Calculations on Ru4SnN2O (P-6m2) with WC yield a density of states within about 0.2 eV of the Fermi energy of 0.915 states/eV per atom.